Simulation summary

PBEsol ΔSCF on HSE06 geometries predicts that a Ge atom (bonded to 3 Si at 2.41 to 2.56 Å; 2.1 Å from the defect's centre; 0.7 Å into the Si0.5Ge0.5 from the interface) at a Si vacancy (charge 0; 2.1 Å into the Si0.5Ge0.5 from the interface) in a stack of epi-Si0.5Ge0.5 on (001) Si with no strain relaxation (remark: atoms' shifts narrowly missed their lab check; one small model of the interface) has a Ge 2p core-level shift (CLS) referenced to the same atom in the defect-free cell of -0.27 eV, an initial-state contribution to the Ge 2p core-level shift relative to the same atom without the defect of 0.05 eV and a Ge 2p chemical shift due to final-state effects, relative to the same atom in the defect-free system of -0.32 eV. ωB97X-D3(BJ) predicts that gaseous Pt(OH)(dmap)⁺ (doublet, cation of: (1-dimethylamino-2-propoxo)(hydroxo)platinum) has a Pt partial atomic charge (Hirshfeld) of 0.65 e, a Hirshfeld (stockholder) charge of coordinated OH of -0.16 e, a Hirshfeld charge on the 1-dimethylamino-2-propoxo ligand of 0.51 e, an unpaired spin population on platinum from Hirshfeld analysis of 0.50, a Hirshfeld spin population on the hydroxo ligand of 0.21 and a Hirshfeld spin population on the 1-dimethylamino-2-propoxo ligand of 0.29. a mean-field microkinetic model on r²SCAN+rVV10//rev-vdW-DF2 (worse than guessing on published processes) gives thermal ALD of CuAl on Al/Cu-terminated η2-CuAl(001) (axes b < c < a) from Cu(P(CH3)3)(acac), then AlI3, then H2 (doses: 10 Pa for 2 s then 100 Pa for 10 s then 100 Pa for 10 s, with 5 s purges, acac: acetylacetonate) (remark: this model missed its lab check; growth from the precursor alone may be false; the model has no sink for the precursor's carbon, so any that stays limits growth; saturation is unsure, as dense layers rebuild the surface; no growth of CuAl, with solid Al2O3 favoured; that may be false, as this functional puts deposition too far uphill) a net Al growth per cycle at 100 °C of 0.00 atoms/nm², a net Cu growth per cycle at 100 °C of 0.00 atoms/nm², a net Al growth per cycle at 200 °C of 0.00 atoms/nm², a net Cu growth per cycle at 200 °C of 0.00 atoms/nm², a net Al growth per cycle at 300 °C of 0.00 atoms/nm² and a net Cu growth per cycle at 300 °C of 0.00 atoms/nm². HISS gives a Ga vacancy with added 2 H near the interface of amorphous Al2O3 on amorphous InGaZnO4 (2.2 Å into the amorphous InGaZnO4 from interface 1) (remark: one site in one model; a metastable level in HSE06; includes a wider rearrangement of the stack; the same calculation in HSE06 missed its lab check) a (+3/+2) charge transition level above the a-InGaZnO4 VBM of 1.69 eV and a (+2/+1) charge transition level above the a-InGaZnO4 VBM of 1.24 eV. LAK on r²SCAN geometries gives a Ga atom (bonded to 5 O; to 4 O without the defect; 2.84 Å from the defect) at interstitial H (charge -1; as a hydroxyl; nearest metals In at 2.6 Å, In at 2.6 Å, Ga at 2.7 Å, Ga at 2.8 Å and Ga at 3.0 Å) in amorphous mixed oxide of indium, gallium and zinc in the atomic proportions 1:2:1 (remark: such values missed their lab check; a learned potential made the glass; metals trap two of the electrons, and in HSE06 such forms are almost never as stable as charge +1; includes a lasting rearrangement of the glass; the sign means little, as η is near 1) a nuclear quadrupole coupling constant C_Q of ⁷¹Ga of 24.6 MHz. DFT-PBEsol predicts that Ti substituting for Co at the Σ9 (221)[1-10] symmetric tilt grain boundary in fluorite CoSi2 (one solute atom per 1.27 nm²) (remark: not checked against measurements; the fracture surfaces are metastable) has a ΔW_sep per solute atom (Rice-Wang), solute at the most stable site of either fracture surface, negative for embrittlement of 0.76 eV. PBE0-D3(BJ)/SMD//B3LYP-D4 gives Si-O bond breaking by F⁻(aq) in SiO2 modeled as a SiF3-OSi(OH)3 cluster (no added explicit water, 1 mol L⁻¹ etchant, associative reaction path) (remark: this method missed its lab check; the change with temperature is unreliable; rough, as its top isn't a saddle; with so few waters the barrier may be far off) a lg(k/s⁻¹) per bond from Eyring theory at 80 °C and c(etchant) = 1 mol/L of -8.1. DFT-HSE06 predicts that F on O's site next to La on Zr's site in ZrSiO4 (I41/amd) (charge +1, spin 1/2, about C1 symmetry, nucleus: La with 7 O at 2.25 to 2.46 Å and 1 F at 2.41 Å, part of the defect, 4.87 Å from the atom with the most spin) (remark: the defect's images may have set the spin's place) has a Voronoi spin population of the atom of 0.003 electrons and a site-projected net spin of p character (PAW sphere) of 0.003 electrons. r²SCAN on HSE06 geometries gives Na_i–Al_Si in quartz (SiO2) (P3_221) (charge +1, spin 1/2, about C1 symmetry, nucleus: Si with 4 O at 1.59 to 1.68 Å, 1.68 Å from the atom with the most spin) (remark: HSE06, which gave the structure, may spread the hole too far) a Voronoi spin population of the atom of -0.010 electrons. rev-vdW-DF2 gives an ordered monolayer of the phosphonic acid C12H27O3P (R-PO(OH)2 → RPO3* + H2, R = dodecyl) on unmodified aluminum (111) (4.84 molecules/nm², 1 per cell) (remark: not checked against measurements; a thicker slab binds a little more weakly; the molecules pull a cation off the surface, and may etch it) an average reaction energy per adsorbate (uncoated surface and gas as reference, negative = favourable) of -4.81 eV and a reaction energy per unit area relative to the uncoated surface and gas-phase molecules (negative = favorable) of -23.3 eV/nm². DFT-r2SCAN gives substitutional nitrogen (N_O) near the interface in an amorphous HfO2-on-In3GaZn2O8 stack, both layers amorphous (mixed Hf/In/Zn coordination (2/1/1), 0.5 Å inside a-HfO2 from interface 1) (remark: one site in one model; a metastable level in HSE06; not converged with the cell's size; the same calculation in HSE06 missed its lab check) a (+2/-1) charge transition level above the a-In3GaZn2O8 VBM of 0.43 eV. DFT-PBEsol gives the band of the symmetric Mo-O stretch of O bonded to Mo (one mode per cell) at the reacting site after the step Si-H* + MoO2Cl2 → Si-MoO2Cl* + HCl on (2×1)-reconstructed Si(100) surface with each dimer atom capped by a single H (1.2 nm² supercell) (remark: not checked against measurements; another conformer than in r2SCAN+rVV10; the product may have lower forms; rough, from few k-points) an in-plane IR intensity per cell (x + y) of 140 km/mol.